We ran HSE06 ΔSCF on an In atom (bonded to 5 O at 2.05 to 2.23 Å and 1 F at 2.20 Å; bonded to the added F; 2.6 Å into the amorphous InGaZnO4 from the interface) at an O vacancy with added F (charge +1; 3.5 Å into the amorphous InGaZnO4 from the interface) in a stack of amorphous SiO2 on amorphous InGaZnO4 (model 2) (remark: atoms' shifts narrowly missed their lab check; one small model of the interface) and found that its In 3d BE shift (reference: mean peak position inside the amorphous InGaZnO4, defect absent) is 0.78 eV.
When an In atom (neighbours O at 2.05, 2.17, 2.17 and 2.28 Å; H at 1.77 Å; nearest metal Zn at 2.99 Å; 1.77 Å from the defect) at an O vacancy with one H 2.2 Å away (charge -1; as H on metal; the missing O was bonded to 3 In and 1 Ga; the metals nearest to the vacant site are Ga at 1.6 Å, In at 2.2 Å, In at 2.5 Å, In at 2.5 Å and Ga at 3.4 Å) in amorphous oxide with a metal composition of In:Ga:Zn = 2:1:2 is calculated with LAK ΔSCF on r²SCAN geometries (remark: not checked against measurements; a learned potential made the glass; it may ionize in a larger cell; metals trap two of the electrons, and in HSE06 such forms are almost never as stable as charge +1; without the cell's charged background, about 0.2 eV higher per unit of positive charge), the In 3d XPS binding energy shift vs. the mean over In atoms in the defect-free film is -0.12 eV.
We ran HSE06 ΔSCF on r²SCAN geometries on an In atom (neighbours O at 2.12, 2.18, 2.21 and 2.31 Å; H at 1.74 Å; nearest metal Ga at 3.02 Å; 1.74 Å from the defect) at an O vacancy with one H 2.1 Å away (charge -1; as H on metal; the missing O was bonded to 2 In and 1 Ga; the metals nearest to the vacant site are Ga at 1.5 Å, In at 1.7 Å, In at 2.3 Å, Ga at 3.8 Å and In at 3.9 Å) in amorphous oxide with a metal composition of In:Ga:Zn = 2:1:1 (remark: not checked against measurements; a learned potential made the glass; metals trap two of the electrons, and in HSE06 such forms are almost never as stable as charge +1; without the cell's charged background, about 0.2 eV higher per unit of positive charge) and found that its In 3d XPS binding energy shift vs. the mean over In atoms in the defect-free film is 0.02 eV.
We ran r²SCAN ΔSCF on an In atom (neighbours O at 2.03, 2.07, 2.15, 2.22 and 2.37 Å; nearest metal In at 3.24 Å; 2.33 Å from the defect) at an O vacancy (charge +2; the missing O was bonded to 3 In; nearest metals In at 2.3 Å, In at 2.7 Å, In at 2.8 Å, Zn at 2.9 Å and Zn at 3.0 Å) in amorphous oxide of In and Zn in the atomic ratio 2:1 (remark: not checked against measurements; a learned potential made the glass; includes a lasting rearrangement of the glass; without the cell's charged background, about 0.2 eV higher per unit of positive charge) and found that its In 3d XPS binding energy shift vs. the mean over In atoms in the defect-free film is 0.21 eV.
When the magnesium–nitrogen complex (Mg_In–N_P) in cubic InP (F-43m) (charge -1, atom: In with 1 N at 2.23 Å and 3 P at 2.59 to 2.60 Å, 2.2 Å from the defect) is calculated with r²SCAN ΔSCF (remark: such values missed their lab check, which had only other elements; one k-point can split like atoms by about 0.3 eV), the binding-energy shift of the In 3d photoemission peak from its position in the defect-free material is -0.13 eV, the In 3d initial-state CLS vs. defect-free bulk is -0.23 eV and the final-state relaxation contribution to the In 3d BE shift from the perfect-lattice value is 0.10 eV.
We ran HSE06 ΔSCF on r²SCAN geometries on an In atom (with a share of the trapped electrons; neighbours O at 2.08, 2.09 and 2.24 Å; nearest metal In at 2.92 Å; 1.36 Å from the defect) at an O vacancy (charge 0; the missing O was bonded to 4 In; nearest metals In at 1.4 Å, In at 2.1 Å, In at 2.2 Å, In at 2.5 Å and In at 3.8 Å) in amorphous oxide with a metal composition of In:Ga:Zn = 10:1:1 (remark: not checked against measurements; a learned potential made the glass; it may ionize in a larger cell) and found that its In 3d XPS binding energy shift vs. the mean over In atoms in the defect-free film is -0.35 eV.
When an In atom (with a share of the trapped electrons; neighbours O at 2.10, 2.19, 2.34 and 2.63 Å; nearest metal Zn at 2.86 Å; 2.0 Å from the defect) at an O vacancy with one H 3.1 Å away (charge -1; as H on metal; the missing O was bonded to 1 In, 2 Ga and 1 Zn; the metals nearest to the vacant site are Zn at 1.6 Å, In at 2.0 Å, Ga at 2.3 Å, In at 3.2 Å and Ga at 3.4 Å) in low-density a-InGaZnO4 (ρ = 5.24 g/cm³) is calculated with LAK ΔSCF on r²SCAN geometries (remark: not checked against measurements; a learned potential made the glass; it may ionize in a larger cell; metals trap two of the electrons, and in HSE06 such forms are almost never as stable as charge +1; without the cell's charged background, about 0.2 eV higher per unit of positive charge), the In 3d XPS binding energy shift vs. the mean over In atoms in the defect-free film is -0.89 eV.
When an In atom (neighbours O at 2.09, 2.11, 2.16 and 2.25 Å; H at 1.77 Å; nearest metal In at 3.21 Å; 1.77 Å from the defect) at interstitial H (charge -1; as H on metal; nearest metals In at 1.8 Å, Zn at 2.0 Å, In at 2.6 Å, Ga at 3.0 Å and Ga at 3.2 Å) in amorphous oxide with a metal composition of In:Ga:Zn = 4:1:1 is calculated with HSE06 ΔSCF on r²SCAN geometries (remark: not checked against measurements; a learned potential made the glass; usually not the lowest form at this charge; without the cell's charged background, about 0.2 eV higher per unit of positive charge), the In 3d XPS binding energy shift vs. the mean over In atoms in the defect-free film is 0.21 eV.
We ran HSE06 ΔSCF on r²SCAN geometries on an In atom (neighbours O at 2.08, 2.10, 2.11, 2.13 and 2.16 Å; nearest metal Ga at 2.88 Å) in amorphous oxide with a metal composition of In:Ga:Zn = 2:3:1 (undefected host, quenched structure no. 8) (remark: not checked against measurements; a learned potential made the glass) and found that its In 3d XPS binding energy shift vs. the mean over In atoms in the defect-free film is -0.30 eV.
We ran r²SCAN ΔSCF on HSE06 geometries on an In atom (bonded to 5 O at 2.06 to 2.19 Å; 2.3 Å from the defect's centre; 2.1 Å into the amorphous InGaZn4O7 from the interface) at an O vacancy (charge 0; 1.4 Å into the amorphous InGaZn4O7 from the interface) in a stack of amorphous Al2O3 on amorphous InGaZn4O7 (remark: atoms' shifts narrowly missed their lab check; one small model of the interface) and found that its In 3d core-level shift (CLS) referenced to the same atom in the defect-free cell is 0.09 eV.
We ran LAK ΔSCF on r²SCAN geometries on an In atom (neighbours O at 2.05, 2.09, 2.15 and 2.18 Å; H at 1.81 Å; nearest metal Zn at 3.08 Å; 1.81 Å from the defect) at interstitial H (charge -1; as H on metal; nearest metals In at 1.8 Å, In at 1.9 Å, In at 3.1 Å, In at 3.3 Å and Ga at 3.4 Å) in amorphous oxide with a metal composition of In:Ga:Zn = 3:1:1 (remark: not checked against measurements; a learned potential made the glass; usually not the lowest form at this charge; without the cell's charged background, about 0.2 eV higher per unit of positive charge) and found that its In 3d XPS binding energy shift vs. the mean over In atoms in the defect-free film is -0.35 eV.
We ran r²SCAN ΔSCF on an In atom (with a share of the trapped electrons; neighbours O at 2.06, 2.18 and 2.23 Å; nearest metal Zn at 2.64 Å; 1.6 Å from the defect) at an O vacancy with one H 4.2 Å away (charge -1; as H on metal; the missing O was bonded to 2 In and 2 Zn; the metals nearest to the vacant site are In at 1.6 Å, Zn at 2.0 Å, Zn at 2.5 Å, In at 3.1 Å and Zn at 3.3 Å) in amorphous oxide of In and Zn in the atomic ratio 1:2 (remark: not checked against measurements; a learned potential made the glass; it may ionize in a larger cell; metals trap two of the electrons, and in HSE06 such forms are almost never as stable as charge +1; without the cell's charged background, about 0.2 eV higher per unit of positive charge) and found that its In 3d XPS binding energy shift vs. the mean over In atoms in the defect-free film is -0.46 eV.